DFT (r2SCAN) gives HfNiIr2 (space group P4/mmm) a D_calc of 17.75 g/cm3, a decomposition energy ΔEd (compound minus competing phases) of 13 meV per atom, a crystal binding energy relative to isolated atoms of 7.04 eV/atom and a total DOS at the Fermi energy of 0.64 per eV per atom. DFT-LDA gives tetragonal Ni6InTe2 (space group I4mm) a G of 55 GPa and an E-modulus of 146 GPa. DFT (r2SCAN) gives monoclinic Ti6CN5 (space group C2/m) a net magnetic moment μ of 0.00 μB/atom. the study of a defect (r2SCAN, against HSE06's band edges) predicts that a substitutional Fe impurity at the Bi site (Fe_Bi) in monoclinic Bi7Ta3O18 (space group C2/m) has a defect formation energy for a midgap Fermi level, minimized over the allowed atomic chemical potentials of 0.82 eV. DFT (r2SCAN) gives monoclinic Au8NbO4(AsO4)7 (space group C2) a theoretical band gap Eg of 2.24 eV. DFT (r2SCAN) gives tetragonal La5In2Ge (space group I4/mcm) a ΔEf of -0.63 eV/atom. DFT (r2SCAN) gives cubic Th4Ru7Sb6 (111) (space group Im-3m) a workfunction of 3.81 eV. r2SCAN+rVV10 predicts that the (100) surface of Ti3Ge (space group I-4) has a surface energy per unit area of 2.12 J m-2. DFT (r2SCAN) gives tetragonal Cs2MgCl4 (space group I4/mmm) a bulk elastic modulus of 21 GPa. DFT (r2SCAN) gives monoclinic Ti2NbO5 (space group C2/m) a D_calc of 4.92 g/cm3, a decomposition energy ΔEd (compound minus competing phases) of 77 meV per atom, a crystal binding energy relative to isolated atoms of 6.75 eV/atom and a total DOS at the Fermi energy of 0.11 per eV per atom. r2SCAN+rVV10 predicts that VS2 (space group P63/mmc) has an exfoliation energy normalised by in-plane area of 22.11 meV/Å^2. DFT (r2SCAN) gives FeGa2Se4 (space group P-42m) a maximum on-site magnetic moment of 3.31 Bohr magnetons, a volume magnetization μ0M of 0.00 T and a magnetic energy difference ΔE = E_other − EFM (lowest-energy other order) of -24 meV per magnetic atom. DFT (r2SCAN) gives tetragonal LaPr3Co8P8 (space group P4/mmm) (remark: 4f moments left out; the magnetic order is undecided) a net magnetic moment μ of 0.33 μB/atom. DFT (r2SCAN) gives rhombohedral Mn4Co3 (13-41) (space group R-3) a surface energy per unit area of 2.45 J m-2. the study of a defect (r2SCAN, against HSE06's band edges) gives Co on Sn's site in Ti7Sn3O20 (space group Cmmm) a defect formation energy for a midgap Fermi level, minimized over the allowed atomic chemical potentials of 0.77 eV. DFT (r2SCAN) gives cubic La3Cu3Bi4 (space group I-43d) a ΔEf of -0.77 eV/atom. DFT (r2SCAN) gives orthorhombic YAlO3 (space group Pnma) a depth of the hole polaron level of 1.53 eV and a self-trapped hole (STH) binding energy of 0.495 eV. an optimally tuned hybrid (PBE-based) gives Sr3Sc4O9 (space group R3) a tuned short-range Fock exchange fraction α of 26.8 % and a Wannier function spread (tuning orbital) of 1.29 Å². DFT (r2SCAN) gives Lu2Ni2Al (space group Immm) a D_calc of 9.39 g/cm3, a decomposition energy ΔEd (compound minus competing phases) of -14 meV per atom, a crystal binding energy relative to isolated atoms of 4.89 eV/atom and a total DOS at the Fermi energy of 0.52 per eV per atom. DFT (r2SCAN) predicts that the neutral Ti vacancy (V_Ti) in orthorhombic BaTi4O9 (space group Pmmn) (Ti-rich) has an E_f of 12.15 eV. DFT (r2SCAN) predicts that the (010) surface of SrSiN2 (space group Cmce) has a surface energy per unit area of 0.68 J m-2. DFT (r2SCAN) gives tetragonal Mn2Ni (001) (space group I4/mmm) (slab: large) a r²SCAN ΔE_ads(F) of -1.505 eV. r2SCAN+rVV10 gives orthorhombic Ca2IrO5 (space group Pnma) a maximum on-site magnetic moment of 1.02 Bohr magnetons, a volume magnetization μ0M of 0.00 T and a magnetic energy difference ΔE = E_other − EFM (lowest-energy other order) of -65 meV per magnetic atom. hybrid DFT (HSE06) gives trigonal Pb2GeTeSe2 (space group P3m1) a theoretical minimum vertical gap between the valence and conduction bands of 0.89 eV.